DFT results

Crystal	Symmetry	Case	Functional	Remark	Result
TiTa2Ge6	C222	-	HSE06	-	calculated band gap 0.00 eV
As4GaIn4N	Imm2	-	TASK	-	density of states within about 0.4 eV of the Fermi level 0.034 states/eV per atom
AuC2K	P4_2/mmc	-	HSE06	-	calculated band gap 2.98 eV
ordered Ta0.5Nb0.5Pt	C2/m	(001)-plane biaxial strain: +2.4%	r2SCAN	without LO-TO splitting	highest zone-center phonon 208 cm⁻¹
TiPd3	I4/mmm	-	r2SCAN	-	resistivity times mean free path, ρλ (in the basal plane) 17.07 10⁻¹⁶ Ω m²; resistivity times mean free path, ρλ (along c) 14.43 10⁻¹⁶ Ω m²
ordered Mg0.5Hg0.5S0.25Se0.75	P3m1	-	MACE-MPA-0 (machine-learned potential)	-	volume 28.1 Å³ per atom
RbPN2	Fd-3m	-	HSE06	-	density 4.594 g/cm³; mean distance to the nearest neighbour 1.989 Å; lattice constant a 7.475 Å; mean distance from the Rb site to its 20 nearest neighbours 3.154 Å
Al5As3Bi3In	P3m1	fixed InAl5As3Sb3 cell	rMGGAC	-	calculated smallest direct gap 0.843 eV